[r²SCAN+rVV10 with HSE06 band edges] monoclinic Ga2O3 (100)/tetragonal ThOTe (001) interface: valence band offset ΔE_v (positive if lower in ThOTe) = -2.49 eV, conduction band offset ΔE_c (positive if lower in ThOTe) = 1.14 eV
[r²SCAN+rVV10 with HSE06 band edges] Pnma NaMgF3(010) on I-4 ZnAl2Se4(100): valence band offset ΔE_v (positive if lower in ZnAl2Se4) = -1.97 eV, conduction band offset ΔE_c (positive if lower in ZnAl2Se4) = 4.41 eV
[r²SCAN+rVV10 with HSE06 band edges] fluorite CaF2 (111)/tetragonal BaTe3 (100) interface: valence band offset ΔE_v (positive if lower in BaTe3) = -4.63 eV, conduction band offset ΔE_c (positive if lower in BaTe3) = 3.48 eV
[r²SCAN+rVV10 with HSE06 band edges] tetragonal AgAlSe2 (101)/cuprite Cu2O (110) interface: valence band offset ΔE_v (positive if lower in Cu2O) = -0.962 eV, conduction band offset ΔE_c (positive if lower in Cu2O) = -0.601 eV
[r²SCAN+rVV10 with HSE06 band edges] tetragonal SrMoO4 (001)/hexagonal ZnO (11-20) interface: valence band offset ΔE_v (positive if lower in ZnO) = -1.34 eV, conduction band offset ΔE_c (positive if lower in ZnO) = 1.32 eV
[r²SCAN+rVV10 with HSE06 band edges] rhombohedral Al2O3 (01-12)/hexagonal PbI2 (0001) [4H polytype] interface, fit 2: valence band offset ΔE_v (positive if lower in PbI2) = -1.64 eV, conduction band offset ΔE_c (positive if lower in PbI2) = 4.36 eV
[r²SCAN+rVV10 with HSE06 band edges] tetragonal Si3Ge (210) [diamond structure (310)]/trigonal CaMg2As2 (10-11) interface: valence band offset ΔE_v (positive if lower in CaMg2As2) = 0.528 eV, conduction band offset ΔE_c (positive if lower in CaMg2As2) = -0.490 eV
[r²SCAN+rVV10 with HSE06 band edges] P4mm BaTiO3(100) on Fm-3m PbTe(100): valence band offset ΔE_v (positive if lower in PbTe) = -2.67 eV, conduction band offset ΔE_c (positive if lower in PbTe) = 0.228 eV